First-principles data

[DD-PBE0 on HSE06 geometries] 4H-SiC (space group P63mc), Ga on Si's site next to Mg on Si's site, 4H polytype, charge -1, spin 1, on the hexagonal site of Si and the quasi-cubic site of Si, about C1 symmetry, nucleus: Ga with 4 C at 1.98 to 1.99 Å, part of the defect, 1.98 Å from the atom with the most spin (remark: the ground state is unsure; the isotropic part lacks core polarization): isotropic hyperfine parameter a(⁶⁹Ga) = -44.8 MHz, Ga-69 dipolar hyperfine constant A_dip (A∥ = A_iso + 2A_dip) = 2.37 MHz
[LAK on r2SCAN geometries] amorphous InZnO_x (In/Zn = 1/3), O atom (bonded to 1 In and 3 Zn; 3.95 Å from the defect) at an O vacancy holding two H (charge +2; as one H on metal and a hydroxyl; the missing O was bonded to 3 In and 1 Zn; nearest metals Zn at 1.7 Å, In at 2.0 Å, In at 2.6 Å, In at 3.0 Å and In at 3.6 Å) (remark: such values missed their lab check; a learned potential made the glass): oxygen-17 quadrupolar coupling C_Q = -0.65 MHz
[rev-vdW-DF2] OH adsorbed on Mo(110) precovered with 1.1 PhMe per nm², supercell area of 1.75 nm²: adsorbate net charge from Bader charge analysis = -0.65 e, work-function difference between the surface with and without the adsorbate = -0.19 eV, wavenumber of the stiffest harmonic adsorbate mode = 3621 cm^-1
[optB88-vdW//rev-vdW-DF2] SiH4 on PtSi(011) (axes b < a < c), Si termination, precovered with 5.7 F per nm², supercell area of 1.58 nm² (remark: the same calculation in rev-vdW-DF2 missed its lab check on clean surfaces; the surface itself rearranges; the layer rearranges into a lower form than its reference; it may split as it lands): ΔE_ads (negative for stable adsorption) = -0.32 eV, change in adsorption energy relative to the clean surface (positive = weaker binding) = -0.04 eV
[transition-state theory on rev-vdW-DF2//r2SCAN+rVV10] NH2/H-terminated AlN(10-10) (one NH2 per surface Al, one H per surface N), reaction N-H* + SiH2(NEt2)2 → N-SiH2(NEt2)* + HNEt2 (first ligand exchange), cell area 0.93 nm² (remark: r2SCAN+rVV10 missed its lab check on barriers; a higher saddle may lie on the way; crowded by its periodic images): base-10 log of the elementary-step rate constant, in s⁻¹, from the adsorbed initial state at 100 °C = 1.1, base-10 log of the elementary-step rate constant, in s⁻¹, from the adsorbed initial state at 200 °C = 3.3, base-10 log of the elementary-step rate constant, in s⁻¹, from the adsorbed initial state at 300 °C = 4.7, base-10 log of the elementary-step rate constant, in s⁻¹, from the adsorbed initial state at 400 °C = 5.7
[RPBE//rev-vdW-DF2] the reaction Al(C2H5)3* + ZrF4* → Al(C2H5)3F* + ZrF3* on Al-terminated D023-ZrAl3(110) (remark: this method puts whole depositions too far uphill): energy of reaction with all species adsorbed separately = 0.19 eV
[transition-state theory on PBEsol with r2SCAN+rVV10's prefactor] adsorbed Nb monomer at a type-B step (triangular microfacet) on Ir(111) (remark: the same calculation in r2SCAN+rVV10 missed its lab check on barriers; the prefactor is assumed, and may be tenfold off): step-edge exchange rate per path for adatom descent at 25 °C = 11000 s⁻¹, step-edge exchange rate per path for adatom descent at 100 °C = 530000 s⁻¹, step-edge exchange rate per path for adatom descent at 250 °C = 4.6e+07 s⁻¹, step-edge exchange rate per path for adatom descent at 400 °C = 5.5e+08 s⁻¹
[HSE06 on r2SCAN geometries] amorphous In-Ga-Zn oxide (In:Ga:Zn = 2:1:3), In atom (neighbours O at 2.09, 2.14, 2.18, 2.23 and 2.24 Å; nearest metal Zn at 2.96 Å; 5.12 Å from the defect) at an O vacancy with one H 3.5 Å away (charge 0; as H on metal; the missing O was bonded to 1 Ga and 3 Zn; the metals nearest to the vacant site are Zn at 1.6 Å, Zn at 2.0 Å, Zn at 2.0 Å, Zn at 2.2 Å and Zn at 3.2 Å) (remark: a learned potential made the glass; this form is never the stable one in HSE06): atomic s spin population ρs in the PAW sphere = 0.003 electrons, atomic p spin population (PAW sphere) = 0.001 electrons, spin-up minus spin-down d occupation in the atom's PAW sphere = 0.000 electrons